| compound | symmetry | system | functional | result |
|---|---|---|---|---|
| Fe2AuGa | P4/mmm | - | DFT-PBEsol | mass per unit volume 11.56 g/cm³; average nearest-neighbor distance ⟨d$_{NN}$⟩ 2.608 Å; cell parameter a 2.730 Å; c 7.288 Å; ⟨d⟩ from the Fe site to its 13 NNs 2.735 Å |
| IrRuCl$_6$ | - | two-dimensional crystal, +2% uniaxial strain along the shortest lattice vector | DFT-PBE | calculated electronic band gap 0.00 eV |